DFT results

Formula & Symmetry & Case & Method & Remark & Result \\
\hline
RbKAuSb & Ama2 & - & DFT-r2SCAN & - & lattice parameter along the a axis 6.784 Å; lattice constant b 7.880 Å; c 10.79 Å \\
UB2O6 & C2 & sheet, 2 layers & r²SCAN+D4 & - & cleavage energy E$_{cl}$ 0.36 J/m2 \\
Mg1 O3 V1 & Cmcm & magnesium-site germanium (Ge$_\text{Mg}$), 1 out of 8 & DFT-r2SCAN & - & lattice parameter along the a axis 5.269 Å; lattice constant b 10.12 Å; c 5.213 Å; average of the 5 shortest interatomic distances from the doping site 2.200 Å; volume change per atom -0.017 % \\
Co1 Nb6 Rh1 & Pm-3 & - & DFT-r2SCAN & - & bulk modulus K 208 GPa \\
Rb2 Se5 V1(001) slab & C2 & 9.8 Å slab & DFT-HSE06 & not the ground state; doubtful: the cell isn't fully relaxed & largest single-site spin moment (m$_{max}$) 0.209 μB \\
Al1 Ga2 N3 & C222$_1$ & neutral gallium vacancy (VGa) (site 1 of 2), vs. pure elements, 48 atoms/cell & DFT-PBEsol & - & defect formation enthalpy ΔH$_f$ 7.62 eV \\
Cu1 Mn1 Se3 Sr1(110) slab & Cmcm & 3.7 Å slab & DFT-r2SCAN & - & E$_{surf}$ 0.44 J/m2 \\
Ge1 Ta1 Te4 & Cmc2$_1$ & 2D sheet, 2L & r²SCAN+D3(BJ) & - & electron work function 4.57 eV \\
Ba1 In1 Rh2(10-10) slab & P6$_3$/mmc & 4.0 Å slab & r²SCAN+D3(BJ)-ATM & - & theoretical band gap 0.00 eV \\
Co1 Fe1 Hf8 Zn2 & I4/mmm & - & r²SCAN+rVV10 & - & near-Fermi-level density of states (DOS, window half-width ≈ 0.4 eV) 0.668 states/eV per atom; spin polarisation of the electronic states near the Fermi level -11.50 %; largest single-site spin moment (m$_{max}$) 1.298 μB \\
PtSe2 & R-3m & sheet, 3 layers & HSE06+D3 & - & theoretical lowest direct bandgap 1.671 eV \\
Ag1 Cs3 F4 & Immm & - & HISS & - & electron effective mass 0.62 m_0 \\
F6 Ga1 In1 Mn1(11-20) slab & P312 & 5.4 Å slab & DFT-r2SCAN & - & electron affinity χ 2.40 eV \\
Al5 Rh4 Ru1(110) slab & P4/mmm & 6.3 Å slab & DFT-HSE06 & - & theoretical band gap 0.00 eV \\
S1 Sn1 & Amm2 & - & rVV10 & - & near-Fermi-level density of states (DOS, window half-width ≈ 0.4 eV) 0.060 states/eV per atom \\
La1 O2(100) slab & Immm & 11.1 Å slab & DFT-PBEsol & - & E$_{vac}$ − E$_{VBM}$ 3.50 eV \\
C1 Sn1 & R-3m & - & DFT (LDA) & - & volume 15.7 Å^3/atom \\
Sb4 Se1 Te5 & P2/m & - & r²SCAN+D3(BJ) & - & volume 31.8 Å^3/atom \\
Hf1 Nb1 Ni1 Si2 & C2/m & - & DFT-HSE06 & - & near-Fermi-level density of states (DOS, window half-width ≈ 0.4 eV) 0.367 states/eV per atom \\
Cs2 F6 Fe1 Rb1(110) slab & Fm-3m & 6.5 Å slab & r²SCAN+rVV10 & - & E$_{surf}$ 0.39 J/m2 \\
Al1 O9 Sr3 Ti2 & P-3m1 & neutral oxygen vacancy (VO) (next to 2 Ti), simulation box of 45 atoms & HSE12s & - & near-Fermi-level density of states (DOS, window half-width ≈ 0.4 eV) 0.228 states/eV per atom \\
As1 In5 Sb4(010) slab & Imm2 & 11.4 Å slab & DFT-HSE06 & - & theoretical lowest direct bandgap 1.047 eV \\
Ni5As & C2/m & - & PET-OMat-S (machine-learned potential) & - & lowest optical phonon frequency at Γ (imaginary shown as negative) 80.62 cm^-1 \\
GdNbO4 & P2/c & (010) surface, 10.9 Å film & DFT-r2SCAN & - & E$_{vac}$ − E$_{VBM}$ 7.24 eV \\